A two-dimensional crystal of BiSbI5Br was studied in GGA-PBE (remark: doubtful: the cell and its end members may not have kept one structure), where its mixing energy relative to isostructural BiSbI6 and BiSbBr6 sheets equals 1.256 meV atom⁻¹.